Computed values

Compound  Symmetry  System  Theory  Remark  Result
Ni2AgSi(1 1 0) surface  P4/mmm  3.9 Å slab  DFT (LDA)  -  calculated bandgap 0.00 eV
La3Ni4Si2(0 1 0) surface  C2/m  6.0 Å slab  HSE12  doubtful: it includes the strain energy of another functional's geometry  surface energy 1.39 J m⁻²